According to rev-vdW-DF2, the cyclic adsorbate cyclo[CH(O)CHCHCHCH] on a Co(0001) slab has a nearest surface Co distance from adsorbate O of 2.02 Å, a nearest surface Co distance from adsorbate C of 2.03 Å, a r(O–C) within the adsorbate of 1.45 Å and a longest C–C bond in the adsorbed species of 1.55 Å.